[DFT-PBE] trigonal Si2CGe in P3m1, (11-20)-oriented surface, 5.1 Å thin film (remark: doubtful: it includes the strain energy of another functional's geometry): specific surface energy = 0.49 J/m²
[DFT-PBE] beta-nickel monoaluminide, (110)-oriented surface, 12.3 Å thin film: specific surface energy = 1.59 J/m²